Task: estimate the r2SCAN-D4//ωB97X-D3(BJ) result for the gas-phase dissociative ionization e⁻ + ZnPh2 → ZnPh⁺ + Ph + 2 e⁻ (remark: not checked against measurements).
Answer: Eth (thermochemical, 0 K) 10.48 eV

Task: estimate the r2SCAN-D4//ωB97X-D3(BJ) result for the gas-phase ion-pair formation e⁻ + Mo(NtBu)2 → Mo(NtBu)⁻ + NtBu⁺ (rearranged) + e⁻ (remark: not checked against measurements; a ground state's spin is unsure).
Answer: Eth (thermochemical, 0 K) 9.94 eV

Q: What does ωB97M-V//ωB97X-D3(BJ) give for the gas-phase dissociative ionization e⁻ + PH2(OMe) → PH2⁺ + OCH3 + 2 e⁻ (remark: not checked against measurements)?
A: The Eth (thermochemical, 0 K) is 13.05 eV.

Q: What does PBE0-D3(BJ)//ωB97X-D3(BJ) give for the gas-phase dissociative electron attachment e⁻ + Rh(Me-amd)(C2H4) → Rh(Me-amd)⁻ + C2H4 (Me-amd: N,N'-dimethylacetamidinato) (remark: not checked against measurements; a ground state's spin is unsure)?
A: The Eth (thermochemical, 0 K) is 1.64 eV.

Task: estimate the B2GP-PLYP-D3(BJ)//ωB97X-D3(BJ) result for the gas-phase dissociative ionization e⁻ + SiBr(NMe2)3 → Si(NMe2)3 + Br⁺ + 2 e⁻ (remark: not checked against measurements).
Answer: Eth (thermochemical, 0 K) 16.03 eV

Task: estimate the r2SCAN-D4//ωB97X-D3(BJ) result for the electron-attachment-induced fragmentation of vapor-phase NiBr2 into NiBr⁻ and neutral Br (remark: not checked against measurements; a ground state's spin is unsure).
Answer: Eth (thermochemical, 0 K) 2.06 eV

Q: What does B2GP-PLYP-D3(BJ)//ωB97X-D3(BJ) give for the gas-phase dissociative electron attachment e⁻ + Ge(NHMe)(NEtMe) → Ge(NEtMe)⁻ + NHMe (remark: not checked against measurements; a ground state's spin is unsure)?
A: The Eth (thermochemical, 0 K) is 3.04 eV.

Task: estimate the PBE0-D3(BJ)//ωB97X-D3(BJ) result for the gas-phase ion-pair formation e⁻ + HfCp2(OH)2 → HfCp2(OH)⁺ + OH⁻ + e⁻ (remark: not checked against measurements).
Answer: Eth (thermochemical, 0 K) 8.58 eV

Task: estimate the ωB97M-V//ωB97X-D3(BJ) result for the gas-phase ion-pair formation e⁻ + SnCp2 → SnCp⁺ + Cp⁻ + e⁻ (remark: not checked against measurements).
Answer: Eth (thermochemical, 0 K) 6.03 eV

Q: What does CCSD(T)//ωB97X-D3(BJ) give for the gas-phase dissociative ionization e⁻ + Zn(SiH3) → Zn⁺ + SiH3 + 2 e⁻ (remark: not checked against measurements)?
A: The Eth (thermochemical, 0 K) is 9.95 eV.

Task: estimate the CCSD(T)//ωB97X-D3(BJ) result for electron-impact dissociative attachment of GaH3(OH2) gas forming GaH2(OH2) and H⁻ (remark: not checked against measurements).
Answer: Eth (thermochemical, 0 K) 2.81 eV

Q: What does ωB97M-V//ωB97X-D3(BJ) give for the reaction Ir(SiH3)(CO)4(g) + e⁻ → Ir(SiH3)(CO)3⁺(g) + CO(g) + 2e⁻ (remark: not checked against measurements; far from the other functionals)?
A: The Eth (thermochemical, 0 K) is 9.34 eV.